Computed values

Within r2SCAN+rVV10, the band of the O-H stretch of weakly hydrogen-bonded OH bonded to Hf and two La (one mode per cell) at the reacting site after the step O-H* + O-HfCl3* → (O)2HfCl2* + HCl (earlier: HfCl4 binds at O-H and loses Cl as HCl) on hydroxyl-terminated hexagonal La2O3(0001) with a surface OH density of 10.0 nm⁻² (1.2 nm² cell) (remark: such values missed their lab check in r2SCAN+rVV10; one of several forms of this termination; the product may have lower forms; rough for a hydrogen-bonded group) is found to have an anharmonic vibrational frequency in the Morse approximation of 3507 cm^-1. The etch step (*O)2Si(OH)2 + HF(g) → (*O)SiF(OH)2 + *OH (HF breaking the Si-O back bond) on OH-terminated a-SiO2, 4.1 OH/nm² (at a site where one Si atom starts bonded to O at 1.60, O at 1.63, O at 1.64, O at 1.64 Å, 1.45 nm² cell) was studied in transition-state theory on ωB97M-V//r2SCAN+rVV10 (remark: r2SCAN+rVV10 missed its lab check on barriers; one patch of a glass that a learned potential made; one site of one small amorphous model; the surface is metastable, as it has a lower form), where its base-10 logarithm of the forward rate constant in s⁻¹ at 25 °C, with the adsorbed state as the initial state equals -6.5, its base-10 logarithm of the forward rate constant in s⁻¹ at 250 °C, with the adsorbed state as the initial state equals 1.6 and its base-10 logarithm of the forward rate constant in s⁻¹ at 600 °C, with the adsorbed state as the initial state equals 6.0. The band of the O-H stretch of hydrogen-bonded OH bonded to two Hf (one mode per cell) at the reacting site after the step O-H* + HfCp2Cl2 → O-Hf(C5H5)2Cl* + HCl on hydroxylated monoclinic HfO2(-111), with 2.3 terminal OH and 2.3 bridging OH per nm² (1.3 nm² cell) was studied in PBEsol (remark: the product may have lower forms), where its bond length averaged over the stretching bonds equals 1.000 Å. Within harmonic transition-state theory on RPBE//rev-vdW-DF2, the reaction WOF4* + Si* → WOF3* + SiF* on Si-terminated tetragonal WSi2(112) precovered with 12.9 O per nm² (1.24 nm² cell) (remark: the surface itself rearranges; it may split as it lands; the layer rearranges into a higher form than its reference, and a lower one may exist; the barrier may be too high, as the path starts above the reactants' lowest state; may include a further rebuilding of the surface) is found to have a log10(kf/s⁻¹) at 200 °C, per site at unit coverages of -15.6, a log10(kf/s⁻¹) at 300 °C, per site at unit coverages of -10.6 and a log10(kf/s⁻¹) at 400 °C, per site at unit coverages of -7.1. The removal of one surface atom as GaF3(g) on initially clean (10-10) surface of GaN after 1.0 N per nm² have each been replaced by 3 F (0.99 nm² cell) was studied in rev-vdW-DF2//r2SCAN+rVV10 (remark: not checked against measurements; an upper bound), where its ΔE_rem (minimum over sites found, any ligands supplied by the surface) equals 5.80 eV. Within optB88-vdW//rev-vdW-DF2, SiHCl3 adsorbed on Si-terminated TaSi2(10-12) precovered with 15.7 F per nm² (1.53 nm² cell) (remark: the same calculation in rev-vdW-DF2 missed its lab check on clean surfaces; the surface itself rearranges; the layer rearranges into a lower form than its reference; an adsorbed state may be short-lived; the layer has a lower arrangement that the search missed; the search may have missed a lower arrangement of the layer; may include a further rebuilding of the surface) is found to have a change in adsorbate binding energy from the clean surface (positive = weakened, negative = strengthened) of -0.03 eV. A scandium-for-hafnium substitution complexed with an yttrium-for-zirconium substitution in ordered Hf0.5Zr0.5O2 in Pc, #7 (an ordered alloy, in its lowest form at each charge) was studied in DD-r2SCAN (remark: not checked against measurements), where its Ω_rel at q = 0 equals 10.8 Å3, its biaxial strain coefficient of the formation energy, (001) plane, tensile strain positive, charge state q = 0 equals -141 meV/% and its dE_f/dε (uniaxial stress ∥ [100], tensile ε > 0, q = 0) equals 4 meV/%. zinc blende GaN with Zn on 37.5% of the cation sites and W on 12.5% of the cation sites (stress-free, one quasi-random Ga24Zn18W6N48 cell) was studied in r2SCAN+rVV10, where its effective coordination number of N equals 3.7 and its average bond distance of N to its bonded neighbors equals 1.952 Å.